1. SrCoB in #129, (001) surface plane: RPBE adsorption energy of H by RPBE -0.62 eV
2. ZrMoMn in #74, (103) surface plane: RPBE adsorption energy of H by RPBE -0.84 eV